formula & space group & system & theory & remark & result \\
\hline
TaN & P$\bar{6}$m2, #187 & Al in an interstitial position & r2SCAN & - & q$_{Bader}$(Al) 1.54 e; local magnetic moment on Al 0.0 μ_B; trace of the relaxation volume tensor 15.0 Å³; d$_{min}$(Al-N) 1.80 angstrom \\
the gas-phase reaction In(NMe2)3 + NH3 → In(NH2)(NMe2)2 + HNMe2 & - & - & r2SCAN-D4//PBE0-D3(BJ) & not checked against measurements; the saddle lies below the separated products; the reactants first form a complex; the barrier from the reactants' complex may be much higher & enthalpy of activation at 298 K (one step, relative to separated reactants) -32.9 kJ mol⁻¹ \\
layered h-Al$_{0.67}$Sc$_{0.33}$N (constrained flat) with 12.5 cat.% Zn and charge-compensating nitrogen vacancies (4.17% of N sites) & - & cell and ions relaxed to zero stress, single Al$_{26}$Sc$_{16}$Zn$_6$N$_{46}$ SQS cell & r2SCAN+rVV10 & not checked against measurements & relative energy with respect to the wurtzite phase 42.1 meV per formula unit \\
hydroxylated α-Al2O3(0001), with 15.3 bridging OH per nm² & - & Al atom (in C3H7AlO; bonded to O, and to 3 O of the surface) of the adsorbed product of the step O-H* + O-AlMe(OiPr)* → (O)2Al(OiPr)* + CH4 (earlier: AlMe2(OiPr) monomer binds at O-H and loses Me as CH4), coverage 0.73 per nm² & HSE06 ΔSCF on r2SCAN+rVV10 geometries & its lab check passed, but had no case like this; its calibration, in a metal, may not carry over; the product may have lower forms & aluminum 2p3/2 ionisation energy referred to the adsorbate-free surface's vacuum level after calibration against a single measured line 77.59 eV \\
wurtzite GaN with La on 41.7% of the cation sites & - & stress-free, one quasi-random Ga28La20N48 cell & PBEsol & not checked against measurements & piezoelectrically stiffened longitudinal sound velocity along the c axis 5.36 km s⁻¹ \\
O$_2$* on β-Ga$_2$O$_3$(010) fluorinated with 2.9 on-top and 8.7 bridging F per nm² & - & not dissociated, surface concentration 0.73E14 cm-2 & HSE06-D3//r2SCAN+rVV10 & not checked against measurements; the surface is metastable, as it has a lower form & adsorption energy, defined as E(adsorbate/surface) − E(surface) − E(free adsorbate) -0.16 eV \\
gaseous TiF4(NH3) & - & name: amminetetrafluorotitanium & binary-encounter-Bethe (BEB) theory on Hartree-Fock orbitals with an ωB97M-V threshold & not checked against measurements; Hartree-Fock's electronic state may differ from DFT's & peak electron-impact TICS 9.02 Å²; position of the maximum in the electron ionisation cross-section 116 eV \\
reactant adduct in the vapor-phase protolysis step IrCl(CO)$_3$ + HCOOH → Ir(HCOO)(CO)$_3$ + HCl & - & singlet state & ωB97X-D3(BJ) & - & hydrogen–chlorine distance for the bond that the reaction forms 2.21 angstrom; Mayer bond order of the H–Cl bond formed in the reaction 0.11 \\